First-principles data

With PET-MAD-S 1.6 (machine-learned potential), we obtain for Sn3TiS4Te4 [C2] (biaxially strained by -0.75% in the (100) plane) an energy relative to the unstrained cell of 0.431 meV/atom and a mean in-plane stress, positive in tension of -0.327 GPa. Calculations on Mo4SeTe7 [P3m1] (-2.4% biaxial strain in the (0001) plane) with r²SCAN+rVV10 yield an energy relative to the unstrained cell of 15.69 meV/atom and a mean in-plane stress, positive in tension of -4.217 GPa. Calculations on Sn4CuPt3Ba2 [P-4m2] (+4.5% uniaxial deformation along [001], cell otherwise fixed) with r2SCAN (remark: doubtful) yield an energy relative to the unstrained cell of 17.15 meV/atom. With PBEsol, we obtain for Mg3Hg2SSe4 [R3m] (+2.4% uniaxial deformation along [0001], cell otherwise fixed) an energy relative to the unstrained cell of 3.626 meV/atom and a uniaxial stress, positive in tension of 1.856 GPa. With LDA, we obtain for RbLi2BrCl2 [Immm] (+1.6% uniaxial strain along [010]) an energy relative to the unstrained cell of 0.528 meV/atom and a uniaxial stress, positive in tension of 0.502 GPa. Calculations on Hg3SeTe2 [I-4m2] (applied [100]–[001] shear of +3.6%) with LDA yield an energy relative to the unstrained cell of 2.616 meV/atom and a shear stress of 0.743 GPa. With MACE-MPA-0 (machine-learned potential), we obtain for SnCu2Te3 [Cmc2_1] ((001) biaxial strain, ε∥ = +2%, ε⊥ = 0) an energy relative to the unstrained cell of 6.753 meV/atom and a mean in-plane stress, positive in tension of 1.747 GPa. With GFN1-xTB (tight binding), we obtain for SC16 GaAs [Pa-3] (+2.4% biaxial strain in the (001) plane) an energy relative to the unstrained cell of 8.387 meV/atom and a mean in-plane stress, positive in tension of 2.444 GPa. With r2SCAN, we obtain for Cu3N [Pm-3m] (biaxially strained by -1.6% in the (110) plane) an energy relative to the unstrained cell of 3.886 meV/atom and a mean in-plane stress, positive in tension of -2.915 GPa. With MACE-MPA-0 (machine-learned potential), we obtain for Co2RuFeY4 [Pm] ((010) biaxial strain, ε∥ = +1.5%, ε⊥ = 0) an energy relative to the unstrained cell of 4.892 meV/atom and a mean in-plane stress, positive in tension of 2.379 GPa. With GFN1-xTB (tight binding), we obtain for 413 MAX phase AlTi4N3 (biaxially strained by +3% in the (10-10) plane) an energy relative to the unstrained cell of 17.14 meV/atom and a mean in-plane stress, positive in tension of 8.470 GPa. With PBEsol, we obtain for Ba9Ge4O [I4/m] (+1.5% uniaxial deformation along [001], cell otherwise fixed) an energy relative to the unstrained cell of 1.308 meV/atom and a uniaxial stress, positive in tension of 0.825 GPa. Calculations on WYO4 [Cmmm] (biaxially strained by -1.5% in the (010) plane) with r2SCAN (remark: doubtful) yield an energy relative to the unstrained cell of 10.27 meV/atom. Calculations on C14H14N4O6 [P-1] (+2.4% axial strain in the [010] direction) with rVV10 yield an energy relative to the unstrained cell of 0.288 meV/atom and a uniaxial stress, positive in tension of 0.425 GPa. Calculations on Ga3In2P5 [Cm] (-1.2% axial strain in the [010] direction) with SevenNet-0+D3(BJ) (machine-learned potential) yield an energy relative to the unstrained cell of 0.735 meV/atom and a uniaxial stress, positive in tension of -0.891 GPa. Calculations on V4O9 [Pnma] (+0.5% uniaxial strain along [010]) with MACE-MPA-0 (machine-learned potential) yield an energy relative to the unstrained cell of 0.122 meV/atom and a uniaxial stress, positive in tension of 0.626 GPa. Calculations on Zr3GaN [Cmcm] (+1% uniaxial strain along [001]) with PET-OMAD-S (machine-learned potential) yield an energy relative to the unstrained cell of 1.002 meV/atom and a uniaxial stress, positive in tension of 1.958 GPa. With PBEsol, we obtain for orthorhombic-I HfO2 (+2% axial strain in the [100] direction) an energy relative to the unstrained cell of 4.370 meV/atom and a uniaxial stress, positive in tension of 6.715 GPa. With r2SCAN, we obtain for Sr2SiGeH12 [R-3m] (biaxially strained by +1.2% in the (0001) plane) an energy relative to the unstrained cell of 0.610 meV/atom and a mean in-plane stress, positive in tension of 1.103 GPa. Calculations on SrCaY4O8 [F-43m] (-1.6% biaxial strain in the (001) plane) with r2SCAN yield an energy relative to the unstrained cell of 3.739 meV/atom and a mean in-plane stress, positive in tension of -2.199 GPa. With SevenNet-0 (machine-learned potential), we obtain for Al5AgIrY [C2/m] (+2% uniaxial deformation along [010], cell otherwise fixed) an energy relative to the unstrained cell of 3.127 meV/atom and a uniaxial stress, positive in tension of 2.580 GPa. Calculations on C12H8AuN5O3 [C2] ((001) biaxial strain, ε∥ = +1.5%, ε⊥ = 0) with r²SCAN+D3(BJ) yield an energy relative to the unstrained cell of 0.642 meV/atom and a mean in-plane stress, positive in tension of 0.612 GPa. With rigid-ion Morse (force field), we obtain for tetragonal BaTiO3 [P4mm] (+2.4% uniaxial strain along [110], other dimensions held) (remark: doubtful) an energy relative to the unstrained cell of 6.744 meV/atom and a uniaxial stress, positive in tension of 6.833 GPa. Calculations on Zn5Hg3S5Se3 [P3m1] (biaxially strained by -1% in the (0001) plane) with Stillinger-Weber (force field) yield an energy relative to the unstrained cell of 1.611 meV/atom and a mean in-plane stress, positive in tension of -1.130 GPa. With vdW-DF-C09, we obtain for BaRh3Zn2 [P6/mmm] (-2.4% biaxial strain in the (0001) plane) an energy relative to the unstrained cell of 14.65 meV/atom and a mean in-plane stress, positive in tension of -5.731 GPa. Calculations on Zn2V3 [I4/mmm] (+1.5% uniaxial deformation along [110], cell otherwise fixed) with PET-MAD-S 1.6 (machine-learned potential) yield an energy relative to the unstrained cell of 1.643 meV/atom and a uniaxial stress, positive in tension of 2.384 GPa. Calculations on Ga5InP2Sb4 [P3m1] ((0001) biaxial strain, ε∥ = +1.5%, ε⊥ = 0) with PBEsol yield an energy relative to the unstrained cell of 4.540 meV/atom and a mean in-plane stress, positive in tension of 1.883 GPa. With GFN1-xTB (tight binding), we obtain for VTiN2 [C2/m] (-0.75% axial strain in the [001] direction) an energy relative to the unstrained cell of 0.111 meV/atom and a uniaxial stress, positive in tension of -1.180 GPa. Calculations on AlMn3Ta2 [Cmmm] ((001) biaxial strain, ε∥ = +2.4%, ε⊥ = 0) with MACE-MPA-0 (machine-learned potential) yield an energy relative to the unstrained cell of 22.03 meV/atom and a mean in-plane stress, positive in tension of 9.944 GPa. With PET-MAD-S 1.6 (machine-learned potential), we obtain for L12-ordered CuAu3 (biaxially strained by -2% in the (111) plane) an energy relative to the unstrained cell of 7.648 meV/atom and a mean in-plane stress, positive in tension of -4.040 GPa. With PBEsol, we obtain for Sn4Pd [Ccce] (+3% axial strain in the [100] direction) (remark: doubtful) an energy relative to the unstrained cell of 5.830 meV/atom. With PET-MAD-S 1.6 (machine-learned potential), we obtain for TaW7 [P4/mmm] (+2% biaxial strain in the (100) plane, other dimensions held) an energy relative to the unstrained cell of 20.18 meV/atom and a mean in-plane stress, positive in tension of 9.589 GPa.